DFT results

Compound	Symmetry	Method	Result	observed
K2HfSe3	C2/c	PBE	calculated band gap 1.63 eV	-
GdLa₄S₄Cl	C2/m	r²SCAN	largest atomic moment 7.01 μB; magnetisation 0.00 T; size of the spin polarisation at Fermi level 0.0 %; lead of parallel spins over the best other order -1 meV per magnetic atom	-
VNaCl₃	Cmcm	PBE	net moment 0.00 μB/atom	-
Al₃Zr₃C₅	P-6m2	r²SCAN	density 5.13 g/cm³; energy above competing phases 25 meV/atom; cohesive energy 6.66 eV/atom; states at Fermi level 0.14 per eV per atom	Al3Zr3C5 (P63/mmc): density 5.02 g/cm³ (ceramic)